* Y₂BiO₂(102) slab (No. 139): r2SCAN meta-GGA E_surf 0.86 J/m²
* BiRhTe(201) slab (No. 198): r²SCAN+rVV10 E_surf 1.18 J/m²
* NaIrSe₂(0001) slab (No. 166): r²SCAN+rVV10 E_surf 0.66 J/m²
* CaMg₁₅Te₈S₈(203̄) slab (No. 5): r2SCAN meta-GGA E_surf 0.48 J/m²